Calculations on a neutral Sn monovacancy (V(Sn)) (next to 4 Sn) in Sn₃Si₅ in P3m1, No. 156 (supercell of 32 atoms, under tin-rich conditions) with r2SCAN yield an energy of formation of -0.11 eV.
Calculations on the (100) face of TaSiP in P4/nmm, No. 129 (8.5 Å slab) with r2SCAN yield a N(E) within ~0.2 eV of E_F of 0.388 states/eV per atom.
Calculations on Hf₄O in C2/c, No. 15 with r2SCAN yield a unit cell dimension a of 6.432 angstrom, a b of 11.18 angstrom and a lattice parameter c of 5.074 angstrom.
With optB88-vdW, we obtain for Ta3Nb4Rh in P4/mmm a N(E) within ~0.2 eV of E_F of 0.972 states/eV per atom.
Calculations on TiMnAl₂ in P4/mmm, No. 123 with PBEsol yield a unit cell dimension a of 2.772 angstrom and a lattice parameter c of 7.403 angstrom.
Calculations on a neutral Li interstitial (Liᵢ) in Pb₄Sn₃S₅Se₂ in Cm, No. 8 (42-atom supercell) with LDA yield a theoretical E_LUMO − E_HOMO of 0.000 eV.
With r²SCAN+D3(BJ), we obtain for Sb replacing Se (Sb(Se)) (site 1 of 2) in Sn₃S₄Se₂ in P3m1, No. 156 (site fraction 1/14) a net spin magnetization integrated over the cell of 1 μ_B and a maximum site-projected spin moment of 0.247 μ_B.
With r2SCAN, we obtain for B replacing Ge (B(Ge)) in clinoenstatite-type MgGeO₃ (12.5% B substitution) a theoretical E_LUMO − E_HOMO of 0.897 eV.